| compound | system | method | remark | result |
|---|---|---|---|---|
| BPSG dielectric containing three boron and two phosphorus atoms per 14 silicon atoms (represented by Si28B6P4O75) | reaction Si-O + HCl → Si-Cl + H-O of one molecule with one Si-O bond, at one 1.62 Å bond picked for a low transition state, with the attacked Si bonded to 4 O, and the leaving O to 2 Si at an angle of 137° to the bond, before the molecule comes | r²SCAN+rVV10 | the glass is a bond-switching model | net Bader charge of the silicon atom under attack 3.27 e; Bader effective charge of the departing O atom -1.63 e |
| amorphous hydrogenated silicon with 10 at.% hydrogen content (simulated as H12Si108) | reaction Si-Si + HBr → Si-Br + H-Si of one molecule with one Si-Si bond, at one 2.31 Å bond picked as typical, with the attacked Si bonded to 4 Si, and the leaving Si to 4 Si at angles of 100°, 103° and 109° to the bond, before the molecule comes | r²SCAN+rVV10 | a learned potential made the glass | net Bader charge of the silicon atom under attack 0.04 e; Bader effective charge of the departing Si atom 0.01 e |